Computed values

amorphous InGaZnO4 (cooled at 270 K/ps), O atom (bonded to 2 Ga and 1 Zn; 3.55 Å from the defect) at an O vacancy holding two H (charge 0; as two H on metals; the missing O was bonded to 2 In and 2 Zn; nearest metals Zn at 1.8 Å, Zn at 2.0 Å, In at 2.2 Å, Ga at 3.4 Å and Ga at 3.5 Å) / LAK on r²SCAN geometries (remark: such values missed their lab check; a learned potential made the glass; includes a lasting rearrangement of the glass) / C_Q(¹⁷O): 5.64 MHz